[LDA] LuVIn [#42], +1.5% biaxial strain in the (010) plane: electronic density of states near the Fermi level (within about 0.4 eV) = 0.891 states/eV per atom, maximum site-projected spin moment = 1.769 μ_B
[PBE] MoCrGe2S2 [#10]: electronic density of states near the Fermi level (within about 0.4 eV) = 0.581 states/eV per atom, maximum site-projected spin moment = 1.644 μ_B
[BLYP] Cr2MoN3 [#190]: electronic density of states near the Fermi level (within about 0.4 eV) = 0.717 states/eV per atom, spin polarization around the Fermi energy = 14.26 %, maximum site-projected spin moment = 0.829 μ_B
[r2SCAN] NbTi3O8 [#25] (remark: doubtful): electronic density of states near the Fermi level (within about 0.4 eV) = 0.316 states/eV per atom
[LDA] Ge3Si5C4 [#6], -2.4% biaxial strain in the (100) plane: electronic density of states near the Fermi level (within about 0.4 eV) = 0.179 states/eV per atom
[PBEsol] Zr6CN5 [#12], on the lattice of Ti6CN5: electronic density of states near the Fermi level (within about 0.4 eV) = 0.222 states/eV per atom
[PBE] NbTi2Mo3N6 [#156], at 2.5 GPa: electronic density of states near the Fermi level (within about 0.4 eV) = 0.528 states/eV per atom
[PBEsol] FeZn5Te6 [#156]: electronic density of states near the Fermi level (within about 0.4 eV) = 0.325 states/eV per atom, spin polarization around the Fermi energy = -76.33 %, maximum site-projected spin moment = 3.059 μ_B